DFT results

## near-interface V_Ga at HfO$_{2}$/GaN(0001), 6.1 Å into the GaN from interface 1, the Ga face, (0001), of GaN against HfO2, at a site bonded to 4 N
HSE06 results
remark: one site in one model; a metastable level; the defect moves or rebonds away from this site; a broken-symmetry spin state; this method missed its lab check
Fermi level position above the GaN VBM where the stable charge state changes between +2 and +1: 1.24 eV
(+2/+1) charge transition level below the CBM of GaN: 1.97 eV
thermodynamic transition level ε(+2/+1) relative to the valence band maximum of amorphous HfO$_{2}$: 2.36 eV
E$_{CBM}$(a-HfO$_{2}$) − ε(+2/+1): 3.19 eV